DFT results

Formula	Symmetry	System	Functional	Remark	Result
indium zinc oxide (amorphous, 1 In per 3 Zn)	-	Zn atom (bonded to 4 O; 3.49 Å from the defect) at an O vacancy holding two H (charge 0; as two H on metals; the missing O was bonded to 3 In and 1 Zn; nearest metals In at 1.7 Å, Zn at 2.3 Å, In at 2.4 Å, In at 2.7 Å and In at 3.6 Å)	LAK on r2SCAN geometries	such values missed their lab check; a learned potential made the glass	C_Q (e²qQ/h) of ⁶⁷Zn 26.1 MHz
rocksalt-structured GaN with 4.17% of its cation sites taken by Li and 4.17% by Nb	-	no applied stress, one SQS realization with cell contents Ga44Li2Nb2N48	DFT (PBEsol)	the same calculation in HSE06 missed its lab check	calculated energy gap (counting any defect levels) 0.76 eV
Ga replacing Hf near the interface of an amorphous HfO2 layer on amorphous In3GaZn2O8	-	site in the amorphous HfO2 film, 5.8 Å off interface 1, CN = 6 (O)	hybrid DFT (HSE06)	one site in one model	integrated spin density in charge state -1 0.00 μB; Ga–O bond length, the shortest bond of the Ga atom, in charge state -1 1.846 angstrom; IAO partial charge on Ga (charge state -1) 1.04 e
RuO2	P42/mnm	F at a vacancy trap on the Ru sublattice, F in V_Ru (2 Ru, 2 O nearby), displaced host O, solution energy with vacancy formation, μ_F from F2(g), μ_Ru = elemental Ru	PBEsol on rescaled r2SCAN geometries	not checked against measurements; run without spin, though r2SCAN would give the crystal moments	solution energy without ZPE correction 2.92 eV; solution energy E_sol with r²SCAN ZPE 2.95 eV
the aqueous cleavage of the Si-O bond of Si(OH)3-OSi(NH2)3 (a cluster model of silicon oxynitride) by water (helped by H3PO4)	-	3 further explicit waters, etchant at 1 mol/L, associative path	LC-ωPBE-D3(BJ)/SMD//B3LYP-D4	this method missed its lab check; in ωB97M-V/SMD it lies below a neighboring minimum, so is no barrier from that side	Gibbs free energy of TS2 (2 H transfers) relative to the separated reactants at 25 °C 53.5 kJ/mol; Gibbs free energy of TS3 (Si-O bond cleavage) relative to the separated reactants at 25 °C 52.5 kJ/mol
antipolar orthorhombic (Pbca) HfO2 with N on 3.12% of the anion sites and compensating vacancies on 1.56% of the O sites	-	clamped to the polar phase's (111) plane at +2% biaxial strain, in its own lowest orientation, Hf32O61N2 cell	DFT (PBEsol)	not checked against measurements	energy relative to the polar o-phase (Pca2_1) film -9.6 meV per formula unit
baddeleyite (ZrO2)	-	Cl-La pair (ClO–LaZr), lowest-energy configuration for each charge state	DD-r2SCAN	the supercell may bias an open shell's anisotropy; unreliable, as a carrier is only weakly bound; not checked against measurements	P_min (q = -1, EF at VBM), lowest principal value of the elastic dipole tensor Pij (P > 0 for expansion) 13.9 eV; median eigenvalue of Pij for q = -1 and EF = Ev (positive = lattice expansion) 28.1 eV; largest eigenvalue of the defect force-dipole tensor at charge -1, with the Fermi level at the valence band edge (positive when the defect expands the lattice) 37.9 eV
orthorhombic Hf0.5Zr0.5O2(100) slab supported on non-crystalline SiO2	-	Si atom (bonded to 4 O at 1.56 to 1.69 Å; 2.9 Å from the defect's centre; 1.0 Å into the amorphous SiO2 from the interface) at an O vacancy with added Cl (charge +1; 0.1 Å into the amorphous SiO2 from the interface) in a stack	PBEsol ΔSCF on HSE06 geometries	atoms' shifts narrowly missed their lab check; one small model of the interface; the alloy is an ordered stand-in; the frozen core made Si's shifts 12% too large in test molecules	Si 2p XPS peak shift toward higher binding energy from the average position inside the amorphous SiO2 before the defect is introduced 0.31 eV; initial-state contribution to the Si 2p core-level shift relative to the mean line position inside defect-free amorphous SiO2 0.78 eV; Si 2p CLS, screening part (ref. mean line inside defect-free a-SiO2) -0.47 eV
Ru	P63/mmc	(0001) cleavage through a layer of substitutional Cr on Ru sites, 3.95 Cr atoms/nm² (1 per 4 primitive surface cells), charge-neutral supercell, cleaved between atomic layers 2.13 Å apart	r2SCAN+rVV10 on r2SCAN geometries	not checked against measurements; r2SCAN probably overstates the clean faces' magnetism	change in rigid work of separation per Cr atom relative to the pure crystal -0.33 eV; ideal cleavage strength (rigid separation, estimated at the opening where the r2SCAN stress peaks) 40.0 GPa; relative change in peak traction compared with the pure crystal, estimated at the r2SCAN peak opening -4.8 %
clean α-Al2O3(0001)	-	C atom (bonded to 3 H and B, and to Al of the surface) of intact adsorbed BMe3, at a coverage of 0.73/nm²	r2SCAN on r2SCAN+rVV10 geometries	-	ground-state Bader charge of C -0.80 e; Bader charge of C with the core hole (hole charge included) -1.44 e; change in adsorbate Bader electron population from the ground state to the core-hole state (overestimates electron transfer) 0.13
monoclinic HfO2	-	C-Y pair (CO–YHf), lowest-energy configuration for each charge state	hybrid DFT (HSE06)	not checked against measurements	(2+/0) defect level above the top of the valence band 3.11 eV; pressure coefficient of the (+2/0) charge transition level with respect to the valence band edge 14 meV/GPa; ∂(E_CBM − ε(+2/0))/∂P -14 meV/GPa
Dy2O3	Ia-3	Au on Dy's site, on the 24d site with 6 O neighbours at a mean 2.28 Å	DFT (r2SCAN)	this charge state isn't settled	nearest-neighbour Au–O distance, charge state +3 2.02 angstrom; Au off-site displacement, q = +3 0.80 angstrom
Ta replacing Ti at the (113) twin boundary of C54-type TiSi2	-	solute coverage 1.4 nm⁻², axes a < b < c	LAK + Landauer transport	the same calculation in r2SCAN missed its lab check on pure metals' clean boundaries; the solute hardly binds there; the solute's site lies off the boundary plane; may not be converged	ΔRA relative to the clean boundary 0.080 fΩ m²; specific resistance (resistance × area) 1.74 fΩ m²; mean electron reflectivity 51.3 %; areal Landauer conductance 0.2942 ×10¹⁵ S/m²
gaseous Co(acac)(C4H6)⁻	-	quartet, anion of: (acetylacetonato)(butadiene)cobalt	ωB97X-D3(BJ)	a ground state's spin is unsure	Co Hirshfeld charge 0.25 e; q_Hirshfeld(acac) -0.46 e; Hirshfeld charge on the butadiene ligand -0.79 e; Hirshfeld spin on Co 2.56; Hirshfeld spin (nα − nβ) on the acetylacetonato ligand 0.10; Hirshfeld spin population on the butadiene ligand 0.34
HF dissociation (HF* → F* + H*) on Mo3Si(110), Si terminated, at a F precoverage of 17.7 per nm²	-	in-plane cell area 1.35 nm²	harmonic transition-state theory on RPBE//rev-vdW-DF2	the surface itself rearranges; the barrier may be too high, as the path starts above the reactants' lowest state; the layer rearranges into a higher form than its reference, and a lower one may exist	log10(kf/s⁻¹) at 200 °C -14.3; log10(kf/s⁻¹) at 300 °C -10.0; log10(kf/s⁻¹) at 400 °C -6.9
Pd2Si	P-62m	structure type Fe2P, tensile axis ∥ [10-10], other σij = 0	DFT (r2SCAN)	past the first instability in r2SCAN	lateral strain ε_lat normal to the plane containing the load axis and [-12-10] at 50% longitudinal tensile strain -19.7 %; lateral strain ε_lat normal to the plane containing the load axis and [-12-10] at 52.5% longitudinal tensile strain -19.9 %; lateral strain ε_lat normal to the plane containing the load axis and [-12-10] at 55% longitudinal tensile strain -20.3 %